Calculated properties

Crystal & Space group & Case & Method & Remark & Result \\
\hline
GaMn4Ge & Cmcm & - & optPBE-vdW & doubtful: it includes the strain energy of another functional's geometry & heat of formation 0.11 eV atom⁻¹ \\
Pd3Pt & I4/mmm & - & HSE06 & doubtful: it includes the strain energy of another functional's geometry & heat of formation -0.01 eV atom⁻¹ \\
MgCa2BaSi2O8 & P-3 & Fe atom occupying a Si lattice site, 1 in 6 & HSE06 & doubtful & calculated maximum bandgap in the neighbourhood of the Fermi energy 2.273 eV \\
RuHfGe & Cc & As atom occupying a Ge lattice site (next to 3 Hf and 6 Ru), 1 in 12 & r2SCAN & - & lattice parameter a 10.05 Å; lattice constant b 11.58 Å; unit-cell parameter c 6.724 Å; average bond length at the dopant site (9 nearest neighbors) 2.621 Å; volumetric strain based on volume per atom -0.028 % \\
Bi4SnSc5 & I4/m & - & LDA & - & DOS within ~0.2 eV of EF 0.330 states/eV per atom \\
Sn6InCu3Au2 & P-3m1 & (10-10) surface plane, 3.7 Å film & r2SCAN & - & vacuum work function 4.53 eV \\
Ti2PBi & P63/mmc & (11-20) surface plane, 3.6 Å film & vdW-DF2 & - & DOS within ~0.2 eV of EF 0.835 states/eV per atom \\
Ag2GeSTe2 & Cmc21 & (100) surface plane, 6.5 Å film & PET-OMat-S (machine-learned potential) & - & surface energy per unit area 0.09 J/m² \\